{"formula": "Nd3Ag4Si4", "sg": "Immm, #71", "case": "(121) facet", "xc": "RPBE", "adsorption energy of H by RPBE [eV]": -0.37}
{"formula": "CuS", "sg": "F-43m", "case": "(110) surface", "xc": "RPBE", "adsorption energy of H by RPBE [eV]": -0.49}
{"formula": "NdCdSn", "sg": "Pnma, #62", "case": "(210) facet", "xc": "RPBE", "adsorption energy of H by RPBE [eV]": 0.07, "adsorption energy of CH3 by RPBE [eV]": 1.04, "adsorption energy of H less that of CH3 by RPBE [eV]": -0.97}
{"formula": "LaNi2Si2", "sg": "I4/mmm, #139", "case": "(103) facet", "xc": "RPBE", "adsorption energy of H by RPBE [eV]": -0.35, "adsorption energy of N by RPBE [eV]": -0.86, "adsorption energy of H less that of N by RPBE [eV]": 0.50}
{"formula": "V5Ge3", "sg": "I4/mcm, #140", "case": "(101) facet", "xc": "RPBE", "adsorption energy of H by RPBE [eV]": -0.91, "adsorption energy of N by RPBE [eV]": -2.26, "adsorption energy of H less that of N by RPBE [eV]": 1.35}
{"formula": "NpPd2Si2", "sg": "I4/mmm, #139", "case": "(101) facet", "xc": "RPBE", "adsorption energy of H by RPBE [eV]": -0.44, "adsorption energy of CO by RPBE [eV]": -1.41, "adsorption energy of H less that of CO by RPBE [eV]": 0.97}
{"formula": "TaCo2Ni", "sg": "C2/m", "case": "(001) surface", "xc": "RPBE", "adsorption energy of H by RPBE [eV]": -0.67, "adsorption energy of N by RPBE [eV]": -0.58, "adsorption energy of H less that of N by RPBE [eV]": -0.09}
{"formula": "TiNbPd8", "sg": "Amm2, #38", "case": "(001) facet", "xc": "RPBE", "adsorption energy of H by RPBE [eV]": -0.28, "adsorption energy of OH by RPBE [eV]": 0.70, "adsorption energy of H less that of OH by RPBE [eV]": -0.98}
{"formula": "Nd2NiPbSb", "sg": "Pmm2, #25", "case": "(001) facet", "xc": "RPBE", "adsorption energy of H by RPBE [eV]": -0.19, "adsorption energy of CH3 by RPBE [eV]": 0.99, "adsorption energy of H less that of CH3 by RPBE [eV]": -1.18}
{"formula": "LaPtGeSi2", "sg": "Imm2, #44", "case": "(100) facet", "xc": "RPBE", "adsorption energy of H by RPBE [eV]": 0.02, "adsorption energy of CH3 by RPBE [eV]": 0.86, "adsorption energy of H less that of CH3 by RPBE [eV]": -0.84}
{"formula": "NpPd2Ge2", "sg": "I4/mmm", "case": "(101) surface", "xc": "RPBE", "adsorption energy of H by RPBE [eV]": 0.48, "adsorption energy of CO by RPBE [eV]": -0.82, "adsorption energy of H less that of CO by RPBE [eV]": 1.29}
{"formula": "SmGa2Al2", "sg": "I4/mmm, #139", "case": "(112) facet", "xc": "RPBE", "adsorption energy of H by RPBE [eV]": 0.19, "adsorption energy of N by RPBE [eV]": -0.54, "adsorption energy of H less that of N by RPBE [eV]": 0.73}
{"formula": "UCu4Au", "sg": "F-43m, #216", "case": "(111) facet", "xc": "RPBE", "adsorption energy of H by RPBE [eV]": -0.39, "adsorption energy of CO by RPBE [eV]": -0.87, "adsorption energy of H less that of CO by RPBE [eV]": 0.48}
{"formula": "TmRhAl", "sg": "Pnma, #62", "case": "(101) facet", "xc": "RPBE", "adsorption energy of H by RPBE [eV]": -0.38, "adsorption energy of CH3 by RPBE [eV]": 0.59, "adsorption energy of H less that of CH3 by RPBE [eV]": -0.97}
{"formula": "L10 PdZn", "sg": "P4/mmm", "case": "(110) surface", "xc": "RPBE", "adsorption energy of H by RPBE [eV]": -0.03}
{"formula": "NdIr4B4", "sg": "P42/n, #86", "case": "(100) facet", "xc": "RPBE", "adsorption energy of H by RPBE [eV]": -0.34, "adsorption energy of CH3 by RPBE [eV]": 0.20, "adsorption energy of H less that of CH3 by RPBE [eV]": -0.54}